Calculated properties

compound	symmetry	functional	remark	result
Sr16Mn7RhMo8O48	P1	r2SCAN+U	the magnetic order is undecided	maximum on-site magnetic moment 4.15 Bohr magnetons; magnetization 0.00 T; magnetic energy difference ΔE = E_other − EFM (lowest-energy other order) -15 meV per magnetic atom
Gd7ScMo12O48	Cm	DFT (r2SCAN)	the magnetic order is undecided	maximum on-site magnetic moment 6.86 Bohr magnetons; magnetization 0.07 T; magnetic energy difference ΔE = E_other − EFM (lowest-energy other order) 0.0 meV per magnetic atom
rhombohedral LaAgO3	R-3c	r2SCAN+rVV10	the magnetic order is undecided	maximum on-site magnetic moment 0.12 Bohr magnetons; magnetization 0.00 T; absolute spin polarisation at the Fermi level 0.00 %; magnetic energy difference ΔE = E_other − EFM (lowest-energy other order) 0.0 meV per magnetic atom
orthorhombic Gd11ScAl20O48	F222	DFT (r2SCAN)	the magnetic order is undecided	maximum on-site magnetic moment 6.88 Bohr magnetons; magnetization 0.09 T; magnetic energy difference ΔE = E_other − EFM (lowest-energy other order) -1 meV per magnetic atom